DFT results

Task: estimate the DD-r²SCAN result for the complex formed by substitutional tungsten on the hafnium site and substitutional yttrium on the hafnium site in baddeleyite-type hafnium(IV) oxide (ground-state configuration in each charge state) (remark: not checked against measurements).
Answer: (0/+) defect level above the top of the valence band 3.40 eV, pressure coefficient of the (+1/0) charge transition level with respect to the valence band edge 12 meV/GPa and pressure coefficient of the depth of the (+1/0) charge transition level below the conduction band edge -5 meV/GPa

Task: estimate the HSE06 + a hydrogenic model with r²SCAN's band mass result for interstitial Na in luzonite Ga3AlAs4 (space group P-43m) (an ordered alloy) (remark: a lower state may be missing; this method missed its lab check).
Answer: (0/+) defect level above the top of the valence band 1.67 eV and (0/+) defect level below the bottom of the conduction band 0.00 eV

Q: What does DD-r²SCAN give for C on O's site next to a vacancy of O in beta-Ga2O3 (space group C2/m) (on the O site with 4 Ga neighbours at a mean 2.01 Å and the O site with 3 Ga neighbours at a mean 1.87 Å, net spin 1 μB at charge -1 and 0 μB at charge -2, in a metastable form at charge -1) (remark: one charge is never the lowest (negative U))?
A: The (2−/−) defect level above the top of the valence band is 3.92 eV and the (2−/−) defect level below the bottom of the conduction band is 1.62 eV.

Q: What does HISS give for the complex formed by substitutional lithium on the gallium site and a fluorine interstitial defect in gallium mononitride (GaN) (M_tot = 0 μ_B at q = +1, M_tot = 1 μ_B at q = 0) (remark: the same atoms are lower as another defect; the spin is unsure; may be a broken-symmetry spin state; this method missed its lab check)?
A: The (0/+) defect level above the top of the valence band is 0.80 eV and the (0/+) defect level below the bottom of the conduction band is 3.26 eV.